Simulation summary

Formula; Space group; Method; K_0 [GPa]; experiment
Sr4OF6; P42/nmc; r2SCAN; 70; -
SnCo3Ge2; P6/mmm; r2SCAN; 168; -
Ga3Zn3Pd2Ir; P-62m; r2SCAN; 136; -
strontium molybdate(VI) (SrMoO4); P21/c; r2SCAN; 55; SrMoO4 (I41/a): bulk modulus 69.86 GPa (298 K, adiabatic, Hill average from single-crystal elastic constants, ultrasonic pulse)
TaHfBiO6; P-31c; r2SCAN; 149; -
InMg2Y; P4/mmm; r2SCAN; 51; -
ZnY6Se5; C2/m; r2SCAN; 73; -
AuY6Te2; Pnma; r²SCAN+rVV10; 63; -
Co3S8; R-3; r2SCAN; 101; -
HfFeGa5; P4/mmm; r2SCAN; 108; -
ZnPd9Zr2; P4/mmm; r2SCAN; 176; -
Sn3InRh4La2; P-4m2; r2SCAN; 117; -
BiNbZr3; C2/m; r2SCAN; 101; -
CuAs2Se; P3m1; r²SCAN+rVV10; 53; -
Sn2K2S5; C2/c; r²SCAN+rVV10; 31; -
V2Y2O7; P-1; r²SCAN+U; 114; -
Au3RhMg2; Pm; r2SCAN; 122; -
Au2SeBr3; P-1; r²SCAN+rVV10; 20; -
MgCa2BaSe4; Cmcm; r²SCAN+rVV10; 46; -
ZnIr3Mg4; I4/mmm; r2SCAN; 130; -
HfPd6In5; Cmmm; r2SCAN; 134; -
YScIrZn; F-43m; r2SCAN; 111; -
Er2Co3Ge5; C2/c; r2SCAN; 128; -
Pb3Zr5Si; P63/mcm; r2SCAN; 109; -